According to r2SCAN, the 6 Zn atoms in amorphous phase of In-Ga-Zn-O with 10:1:1 cation stoichiometry (quenched sample no. 6, free of defects) (remark: not checked against measurements; a learned potential made the glass) has a σ of the initial-state Zn 1s CLS over atoms of 0.26 eV, a lowest initial-state Zn 1s core-level shift (CLS) with respect to the mean binding energy of -0.51 eV and a maximum initial-state Zn 1s CLS (site BE minus the atoms' mean BE) of 0.40 eV.